Simulation summary

Be<sub>3</sub>HgMgZnTe<sub>6</sub> (Cm, monoclinic) by r2SCAN+SOC (remark: doubtful: it includes the strain energy of another functional's geometry) => formation energy referenced to the P3m1 phases of Be<sub>3</sub>HgZn<sub>2</sub>Te<sub>6</sub> and Be<sub>3</sub>HgMg<sub>2</sub>Te<sub>6</sub> 3.411 meV per atom